r2SCAN+D3 gives Ru2MnGe (Fm-3m, #225) a volume of 13.1 Å³/atom.